Calculated properties

- wurtzite GaN in P6_3mc, F_i-Sc_Ga complex, charge 0, spin 1/2, about Cs symmetry, nucleus: F with 1 Sc at 1.94 Å and 1 N at 2.17 Å, part of the defect, 2.17 Å from the atom with the most spin: DD-PBE0 on HSE06 geometries (remark: this charge is never the stable one) ¹⁹F isotropic hyperfine interaction A_iso 301 MHz, ¹⁹F axial hyperfine parameter (A∥ − a_iso)/2 152 MHz, site spin magnetisation (Voronoi-cell integration) 0.077 electrons
- diamond-cubic Ge in Fd-3m, vacancy of Ge next to interstitial F, at the measured lattice, charge -1, spin 1, about Cs symmetry, nucleus: F with 1 Ge at 1.81 Å, part of the defect, 2.73 Å from the atom with the most spin: HSE (remark: the ground state is unsure; probably depends on the cell's size; in a test radical the isotropic part was over 25% off the all-electron value) ¹⁹F isotropic hyperfine interaction A_iso 49.5 MHz, ¹⁹F axial hyperfine parameter (A∥ − a_iso)/2 -8.85 MHz
- baddeleyite (ZrO2), F_i-F_O complex, charge -1, spin 1/2, on the O site with 3 Zr at a mean 2.09 Å, about C1 symmetry, nucleus: F with 3 Zr at 2.24 to 2.52 Å, 1 F at 2.27 Å and 4 O at 2.36 to 2.54 Å, part of the defect, 2.52 Å from the atom with the most spin: PBEsol on HSE06 geometries (remark: in a test radical the isotropic part was over 25% off the all-electron value) ¹⁹F isotropic hyperfine interaction A_iso 49.0 MHz, ¹⁹F axial hyperfine parameter (A∥ − a_iso)/2 6.45 MHz
- ordered Hf0.5Zr0.5O2 in Pc, Ti_Hf-F_O complex, polar orthorhombic phase, Hf and Zr in alternate (001) planes, charge 0, spin 1/2, on the O site with 2 Hf and 1 Zr at a mean 2.11 Å, about C1 symmetry, nucleus: F with 1 Ti at 2.15 Å, 1 Hf at 2.27 Å and 1 Zr at 2.29 Å, part of the defect, 2.15 Å from the atom with the most spin: HSE (remark: in a test radical the isotropic part was over 25% off the all-electron value) ¹⁹F isotropic hyperfine interaction A_iso -3.75 MHz, ¹⁹F axial hyperfine parameter (A∥ − a_iso)/2 10.7 MHz